Calculated properties

formula, symmetry, system, theory, density of states within about 0.4 eV of the Fermi level [states/eV per atom]
monoclinic NiPtBi₃, P2₁/m, -, SG4, 0.525
L12 TiIr₃, Pm3̄m, -, optPBE-vdW, 0.780
A15 Ta₃Sn, -, "Sn-site Co, 12.5% Co doping", HSE12, 0.706
tetragonal Mg₂In₉Bi, P4/mmm, -, DFT-r2SCAN, 0.417